Simulation summary

compound, space group, method, result
Zr6ZnO, P-1, DFT-r2SCAN, single-crystal elastic constant C44 58.9 GPa; single-crystal elastic constant C55 38.6 GPa; single-crystal elastic constant C66 46.9 GPa; single-crystal elastic constant C14 -8.6 GPa; single-crystal elastic constant C15 -7.9 GPa; single-crystal elastic constant C16 9.3 GPa
rhombohedral AgB2F8Tl, R-3, DFT-r2SCAN, Tl 6s electron count per atom (filled states) 1.9; centroid of the occupied Tl 6s PDOS (E_VBM = 0) -2.19 eV; Tl 6p electron count per atom (filled states) 0.3; centroid of the occupied Tl 6p PDOS (E_VBM = 0) -4.43 eV; Ag 4d electron count per atom (filled states) 10; centroid of the occupied Ag 4d PDOS (E_VBM = 0) -0.40 eV